Computed values

When a surface Rh atom (bonded to 9 Rh, and to C of the adsorbate; 0.1 Å above the adsorbate-free surface's top heavy atom) beside intact adsorbed HCHO on Rh(111) (clean surface) (coverage 1.01 per nm²) is calculated with RPBE ΔSCF on r2SCAN+rVV10 geometries, the rhodium 3d5/2 electron binding energy below the Fermi level after calibration against a single experimental peak is 306.99 eV and the ΔBE(Rh 3d5/2) vs. the substrate peak is -0.23 eV.

We ran PBEsol on Ta-site P in WC-type tantalum(III) nitride (remark: not checked against measurements) and found that its lowest eigenvalue of the elastic dipole tensor (positive for lattice expansion) is -2.8 eV, its middle principal value of the elastic dipole tensor Pij (positive = expands the crystal) is -0.6 eV and its elastic dipole tensor, max. principal value (> 0 for expansion) is 0.9 eV.

We ran harmonic transition-state theory on RPBE//rev-vdW-DF2 on the dissociation of adsorbed SiHI₃ into adsorbed SiI₃ and adsorbed H on the Ru/Si-terminated (110) surface of CsCl-type RuSi (remark: the path may rise further; it probably has a faster way to split; only an estimate, as no saddle converged) and found that its base-10 logarithm of the per-site reverse rate constant in s⁻¹ at 300 °C and unit coverages is -1.2 and its log10 of the probability of reaction per surface impingement from the gas at 300 °C is -8.5.

When a surface Zr atom (bonded to 3 F and 4 O; 2.7 Å below the surface's top heavy atom; one of 3 alike) of fluorinated (1̄11) surface of monoclinic ZrO₂ with 18.0 F atoms per nm² is calculated with PBEsol ΔSCF on r2SCAN+rVV10 geometries (remark: its lab check passed, but had no case like this; the surface is metastable, as it has a lower form; its calibration, in a metal, may not carry over; less sure for a transition metal in a compound), the Zr 3d5/2 CEBE (vs. vacuum, calibrated to one measured line) is 189.21 eV.

We ran HSE06 on the Σ51 (551)[1-10] symmetric tilt grain boundary in diamond-cubic C (remark: from thin grains and few k-points, so it can be tenths of an eV off) and found that its calculated bandgap is 4.69 eV, its topmost occupied level with respect to the bulk VBM is -0.03 eV and its lowest unoccupied level relative to the bulk conduction band minimum is -0.70 eV.

We ran dielectric-dependent r2SCAN hybrid on r2SCAN geometries on 90° Shockley partial dislocation with an Cu interstitial in Si (elemental silicon) (Fd3̄m, cubic) (Burgers vector 1/6⟨112⟩, line along ⟨110⟩, glide plane (111), core structure: glide set, with the double-period reconstruction, one defect per 15.4 Å of line) (remark: the same calculation in r2SCAN missed its lab check) and found that its Eb to the dislocation (q = +1, Eb > 0 attractive) is 0.38 eV.

When Al-site Zn in alpha-aluminum(III) oxide (R3̄c, rhombohedral) (charge 0, spin 1/2, about C1 symmetry, nucleus: Al with 6 O at 1.85 to 1.96 Å, 1.89 Å from the atom with the most spin) is calculated with r2SCAN on HSE06 geometries, the Voronoi spin population of the atom is -0.003 electrons.

When monolayer In₂Se₃ with the α-In₂Se₃-type structure (uniform polarization reversal at fixed lattice, at the transition state) is calculated with r2SCAN+rVV10 (remark: not checked against measurements), the length of the shortest In–Se bond at the 4-coordinated In site is 2.53 Å, the max. In-Se distance (In CN = 4) is 2.66 Å, the length of the shortest In–Se bond at the 6-coordinated In site is 2.63 Å and the max. In-Se distance (In CN = 6) is 3.15 Å.

When yttrium-doped wurtzite GaN (16.7% of cation sites) ((0001) film at +2% biaxial strain, one quasi-random Ga40Y8N48 cell) is calculated with r2SCAN+rVV10, the mean Bader charge on Ga atoms is 1.63 e, the mean Bader charge on Y atoms is 2.01 e and the mean Bader charge on N atoms is -1.69 e.

When initially bare Si0.5Ge0.5(100), with buckled dimers (p(2×2)), after adsorbing 8.2 F per nm² (1.23 nm² cell) is calculated with r2SCAN+rVV10 (remark: a rebuilt layer, which a real surface needn't reach; one random arrangement of the alloy), the ⟨q_Bader⟩ before modification, lifted surface Si bonded to 3 added F is 0.03 e and the mean q_Bader(Si) after modification, lifted surface Si bonded to 3 added F atoms is 2.62 e.

When the reaction [C4H11O3Si]* + Mo(CO)6 → [C4H11O3Si]Mo(CO)5* + CO at a full inhibitor layer of butyltrihydroxysilane (bound by Si(nBu)(OH)3 + NH2* → SiC4H11O3* + NH3; 3.4 per nm²) on amorphous Si₃N₄ with 4.3×10¹⁴ cm⁻² NH₂ and 4.3×10¹⁴ cm⁻² NH (1.16 nm² cell) is calculated with HSE06-D3(BJ)//r2SCAN+rVV10 (remark: not checked against measurements; its edge-sharing tetrahedra may be unusually reactive; one patch of a glass that a learned potential made; the separated products may be too high; the slab has a lower form), the reaction energy between isolated reactants and isolated products is 1.21 eV.

We ran r2SCAN+rVV10 on the reaction La-O + H2O → La-OH + H-O of one molecule with one La-O bond in vitreous La₂Si₂O₇ (at one 2.36 Å bond picked for a low product, with the attacked La bonded to 7 O, and the leaving O to 3 La at angles of 109° and 110° to the bond) (remark: this method missed its lab check on reaction energies; a learned potential made the glass; other bonds change too; the search is unsure in glasses with a metal; the molecule falls apart with no barrier; the attacked bond doesn't fully break) and found that its reaction energy relative to the gas-phase molecule and the pristine glass (negative = exothermic) is -1.95 eV.